{"compound": "MnTh₂N₃", "space_group": "Immm, orthorhombic", "method": "r²SCAN", "density of states at the Fermi energy including spin-orbit interaction [per eV per atom]": 0.25}